Computed values

r2SCAN+D3 run on antimony(III) bromide in No. 146 finished: hole effective mass in the heaviest direction = 1.867 m0, energy separation between the highest and second-highest valence bands at the VBM k-point = 0.45 eV, ratio of the larger to the smaller of the average electron and hole effective masses = 1.37, max(⟨me*⟩, ⟨mh*⟩) = 1.47 m0
r2SCAN+rVV10 run on TlGaS3 in Cmc21 finished: hole effective mass in the heaviest direction = 2.29 m0, energy separation between the highest and second-highest valence bands at the VBM k-point = 0.47 eV, smallest splitting between the lowest and next conduction bands near the conduction band minimum = 1.09 eV, minimum energy spacing between the highest and second-highest valence bands near the band edge = 0.04 eV, energy of the lowest opposite-spin conduction state above the conduction band minimum = 0.00 eV, depth of the highest opposite-spin valence state below the valence band maximum = 0.00 eV
r2SCAN+rVV10 run on KCdAs in No. 129 finished: hole effective mass in the heaviest direction = 43.41 m0, energy separation between the highest and second-highest valence bands at the VBM k-point = 0.00 eV, smallest splitting between the lowest and next conduction bands near the conduction band minimum = 0.26 eV, minimum energy spacing between the highest and second-highest valence bands near the band edge = 0.00 eV, energy of the lowest opposite-spin conduction state above the conduction band minimum = 0.00 eV, depth of the highest opposite-spin valence state below the valence band maximum = 0.00 eV
DFT (r2SCAN) run on NaPbSeBr in No. 129 (remark: or more) finished: hole effective mass in the heaviest direction = 50 m0
r2SCAN+rVV10 run on CsAu₃Te₂ in No. 164 finished: hole effective mass in the heaviest direction = 1.36 m0, energy separation between the highest and second-highest valence bands at the VBM k-point = 0.00 eV, smallest splitting between the lowest and next conduction bands near the conduction band minimum = 0.88 eV, minimum energy spacing between the highest and second-highest valence bands near the band edge = 0.00 eV
DFT (r2SCAN) run on ilmenite-type ZnGeO3 in R-3 finished: hole effective mass in the heaviest direction = 4.61 m0, energy separation between the highest and second-highest valence bands at the VBM k-point = 0.33 eV, smallest splitting between the lowest and next conduction bands near the conduction band minimum = 3.65 eV, minimum energy spacing between the highest and second-highest valence bands near the band edge = 0.00 eV
r2SCAN+rVV10 run on Ag₂FeGaS₄ in No. 82 finished: hole effective mass in the heaviest direction = 4.02 m0, energy separation between the highest and second-highest valence bands at the VBM k-point = 0.08 eV, smallest splitting between the lowest and next conduction bands near the conduction band minimum = 0.00 eV, minimum energy spacing between the highest and second-highest valence bands near the band edge = 0.00 eV
DFT (r2SCAN) run on LuAlGeO₅ in No. 55 finished: hole effective mass in the heaviest direction = 5.45 m0, energy separation between the highest and second-highest valence bands at the VBM k-point = 0.10 eV, smallest splitting between the lowest and next conduction bands near the conduction band minimum = 1.02 eV
r2SCAN+rVV10 run on CaLa₂Te₄ in No. 122 finished: hole effective mass in the heaviest direction = 2.53 m0, energy separation between the highest and second-highest valence bands at the VBM k-point = 0.00 eV, smallest splitting between the lowest and next conduction bands near the conduction band minimum = 0.05 eV, minimum energy spacing between the highest and second-highest valence bands near the band edge = 0.00 eV
DFT (r2SCAN) run on HgV2O6 in C2/m finished: hole effective mass in the heaviest direction = 7.32 m0, energy separation between the highest and second-highest valence bands at the VBM k-point = 0.64 eV, smallest splitting between the lowest and next conduction bands near the conduction band minimum = 0.02 eV, minimum energy spacing between the highest and second-highest valence bands near the band edge = 0.36 eV, energy of the lowest opposite-spin conduction state above the conduction band minimum = 0.00 eV, depth of the highest opposite-spin valence state below the valence band maximum = 0.00 eV
a calculation of effective masses (r2SCAN on HSE06+D3's structure, without spin-orbit coupling) run on Zn₃Se₂Br₂ in No. 26 (remark: or more) finished: hole effective mass in the heaviest direction = 50 m0
r2SCAN+rVV10 run on monoclinic lithium zirconium oxide finished: hole effective mass in the heaviest direction = 2.95 m0, energy separation between the highest and second-highest valence bands at the VBM k-point = 0.12 eV, smallest splitting between the lowest and next conduction bands near the conduction band minimum = 1.14 eV, minimum energy spacing between the highest and second-highest valence bands near the band edge = 0.06 eV, energy of the lowest opposite-spin conduction state above the conduction band minimum = 0.00 eV, depth of the highest opposite-spin valence state below the valence band maximum = 0.00 eV
DFT (r2SCAN) run on lead sulphide in No. 12 finished: hole effective mass in the heaviest direction = 0.85 m0, energy separation between the highest and second-highest valence bands at the VBM k-point = 0.35 eV, smallest splitting between the lowest and next conduction bands near the conduction band minimum = 0.15 eV, minimum energy spacing between the highest and second-highest valence bands near the band edge = 0.20 eV, energy of the lowest opposite-spin conduction state above the conduction band minimum = 0.00 eV, depth of the highest opposite-spin valence state below the valence band maximum = 0.00 eV; vs experimental value: PbS (Fm-3m): hole mass = 0.1 m_e (approximate)
r2SCAN+rVV10 run on Ca2Mn4As3P in C2/m finished: hole effective mass in the heaviest direction = 1.36 m0, energy separation between the highest and second-highest valence bands at the VBM k-point = 0.00 eV, smallest splitting between the lowest and next conduction bands near the conduction band minimum = 0.01 eV, minimum energy spacing between the highest and second-highest valence bands near the band edge = 0.00 eV, energy of the lowest opposite-spin conduction state above the conduction band minimum = 0.00 eV, depth of the highest opposite-spin valence state below the valence band maximum = 0.00 eV
r2SCAN+rVV10 run on KMn2AuAs2 in I4mm finished: hole effective mass in the heaviest direction = 1.13 m0, energy separation between the highest and second-highest valence bands at the VBM k-point = 0.09 eV, smallest splitting between the lowest and next conduction bands near the conduction band minimum = 0.42 eV, minimum energy spacing between the highest and second-highest valence bands near the band edge = 0.01 eV
DFT (r2SCAN) run on ScIn(BO₃)₂ in No. 148 finished: hole effective mass in the heaviest direction = 2.97 m0, energy separation between the highest and second-highest valence bands at the VBM k-point = 0.54 eV, smallest splitting between the lowest and next conduction bands near the conduction band minimum = 0.59 eV, minimum energy spacing between the highest and second-highest valence bands near the band edge = 0.28 eV, energy of the lowest opposite-spin conduction state above the conduction band minimum = 0.00 eV, depth of the highest opposite-spin valence state below the valence band maximum = 0.00 eV
r2SCAN+rVV10 run on KCdSb in No. 62 finished: hole effective mass in the heaviest direction = 0.74 m0, energy separation between the highest and second-highest valence bands at the VBM k-point = 0.03 eV, smallest splitting between the lowest and next conduction bands near the conduction band minimum = 0.19 eV, minimum energy spacing between the highest and second-highest valence bands near the band edge = 0.00 eV, max(⟨me*⟩, ⟨mh*⟩) = 0.68 m0, electron–hole directional contrast = 2.6
a calculation of effective masses (r2SCAN on HSE06's structure, without spin-orbit coupling) run on Mg₃ZnO₄ in No. 139 (remark: or more) finished: hole effective mass in the heaviest direction = 50 m0
DFT (r2SCAN) run on ullmannite-type IrSbSe in No. 198 finished: hole effective mass in the heaviest direction = 0.45 m0, energy separation between the highest and second-highest valence bands at the VBM k-point = 0.46 eV, smallest splitting between the lowest and next conduction bands near the conduction band minimum = 0.00 eV, minimum energy spacing between the highest and second-highest valence bands near the band edge = 0.13 eV, largest effective mass of either carrier type along any direction = 1.14 m0
r2SCAN+rVV10 run on Cs₂TlBiBr₆ in No. 225 finished: hole effective mass in the heaviest direction = 0.16 m0, energy separation between the highest and second-highest valence bands at the VBM k-point = 1.98 eV, smallest splitting between the lowest and next conduction bands near the conduction band minimum = 0.00 eV, minimum energy spacing between the highest and second-highest valence bands near the band edge = 1.89 eV, max(⟨me*⟩, ⟨mh*⟩) = 0.29 m0
DFT (r2SCAN) run on NaGeP in No. 160 finished: hole effective mass in the heaviest direction = 2.70 m0, energy separation between the highest and second-highest valence bands at the VBM k-point = 1.70 eV, complexity factor Nv*K* for holes = 21.1
DFT (r2SCAN) run on Rb₃ScP₂ in No. 72 finished: hole effective mass in the heaviest direction = 5.10 m0, valence-band DOS effective mass = 1.18 m0, energy separation between the highest and second-highest valence bands at the VBM k-point = 0.73 eV, minimum energy spacing between the highest and second-highest valence bands near the band edge = 0.43 eV
DFT (r2SCAN) run on PbGaCl₃ in No. 161 finished: hole effective mass in the heaviest direction = 4.43 m0, valence-band DOS effective mass = 4.49 m0, energy separation between the highest and second-highest valence bands at the VBM k-point = 0.03 eV, minimum energy spacing between the highest and second-highest valence bands near the band edge = 0.00 eV
r2SCAN+rVV10 run on BeCN2 in Pc finished: hole effective mass in the heaviest direction = 7.57 m0, energy separation between the highest and second-highest valence bands at the VBM k-point = 0.87 eV, smallest splitting between the lowest and next conduction bands near the conduction band minimum = 4.42 eV, minimum vertical separation between the two highest valence bands near the VBM = 0.78 eV